DFT results

NbYN2O (Pmc21, #26), (0 1 0) surface plane, t_film = 12.3 Å; r²SCAN+D3(BJ); electron affinity (EA) 3.08 eV
Au2GeBi2 (P-1); DFT-r2SCAN; bulk elastic modulus 55 GPa